DFT results

[DFT-PBE] TaNb2TiO8 (space group Pm, No. 6): density of states within about 0.4 eV of the Fermi level = 0.492 states/eV per atom, spin polarisation near the Fermi level = 13.42 %, largest spin moment on one atom = 0.221 μB
[DFT-PBEsol] In4AgNi6Pd (space group Pmm2, No. 25), +0.75% biaxial strain in the (001) plane: density of states within about 0.4 eV of the Fermi level = 0.769 states/eV per atom
[PBEsol+D3] BiAsPI (space group P3m1): density of states within about 0.4 eV of the Fermi level = 0.369 states/eV per atom
[rev-vdW-DF2] GaB5N4As2 (space group P3m1), at 2 GPa (remark: doubtful): density of states within about 0.4 eV of the Fermi level = 0.106 states/eV per atom
[DFT-PBEsol] V5TaCN5 (space group P3m1, No. 156): density of states within about 0.4 eV of the Fermi level = 0.706 states/eV per atom
[DFT (LDA)] FeNiBi2 (space group Cmmm), +2.4% uniaxial strain along [100]: density of states within about 0.4 eV of the Fermi level = 0.921 states/eV per atom, spin polarisation near the Fermi level = -34.56 %, largest spin moment on one atom = 2.375 μB
[optB86b-vdW] MoTi3Si8 (space group P2/m, No. 10): density of states within about 0.4 eV of the Fermi level = 0.566 states/eV per atom
[DFT-PBE] LiPrTl2 (space group R-3m), -3.6% biaxial strain in the (10-10) plane: density of states within about 0.4 eV of the Fermi level = 1.308 states/eV per atom, largest spin moment on one atom = 2.155 μB, energy relative to the unstrained cell = 11.03 meV/atom, mean in-plane stress, positive in tension = -1.926 GPa
[DFT-PBEsol] V5B2Si (space group I4/mcm, No. 140), -1.6% biaxial strain in the (100) plane: density of states within about 0.4 eV of the Fermi level = 0.465 states/eV per atom, energy relative to the unstrained cell = 9.854 meV/atom, mean in-plane stress, positive in tension = -9.305 GPa
[DFT-PBEsol] Ni2CoMn (space group Pmm2, No. 25), -1.5% biaxial strain in the (001) plane: density of states within about 0.4 eV of the Fermi level = 1.288 states/eV per atom, spin polarisation near the Fermi level = 24.63 %, largest spin moment on one atom = 2.825 μB, energy relative to the unstrained cell = 4.244 meV/atom, mean in-plane stress, positive in tension = -4.553 GPa
[revTPSS] Ba2Au3Sb3O8 (space group R32): density of states within about 0.4 eV of the Fermi level = 0.372 states/eV per atom
[r2SCAN+D3(BJ)] W2Ta2Se7Te (space group P1, No. 1) (remark: doubtful: the cells may differ in a second way, such as a distortion that only some of them made, so their differences needn't come from the stated change): density of states within about 0.4 eV of the Fermi level = 0.452 states/eV per atom